DFT results

According to vdW-DF2, Mg4Zn2S4TeSe (Cm, No. 8) has a volume per atom of 25.9 Å^3/atom.
At the HSE06 hybrid DFT level, WRh8 (I4/mmm, No. 139) shows a volume per atom of 13.7 Å^3/atom.
According to DFT (PBEsol), In2Ga2Al2P3N3 (Pmm2, No. 25) has a volume per atom of 16.6 Å^3/atom.
At the DFT (PBEsol) level, TaRhNi2 (P4/mmm, No. 123) shows a volume per atom of 12.7 Å^3/atom.
At the HSE06 hybrid DFT level, Mg4SiGeO8 (F-43m, No. 216) shows a volume per atom of 9.7 Å^3/atom.
According to EAM (force field), ZrTi2Pt9 (P-3m1, No. 164) has a volume per atom of 16.1 Å^3/atom.
According to PET-OMat-S (machine-learned potential), YHfNi2Al4 (Amm2, No. 38) has a volume per atom of 16.5 Å^3/atom.
At the HSE06 hybrid DFT level, RhNbO4 (P2/c, No. 13) shows a volume per atom of 10.9 Å^3/atom.
According to PET-OMat-S (machine-learned potential), SrY2Te4 (Cmcm, No. 63) has a volume per atom of 35.0 Å^3/atom.
According to DFT (PBEsol), Ni6Co2Cu3Al (Immm, No. 71) has a volume per atom of 10.8 Å^3/atom.
At the r2SCAN meta-GGA level, Ti3Pd5 (P4/mmm, No. 123) shows a volume per atom of 15.4 Å^3/atom.
According to GFN1-xTB (tight binding), Zr4SeS3 (I4mm, No. 107) has a volume per atom of 20.4 Å^3/atom.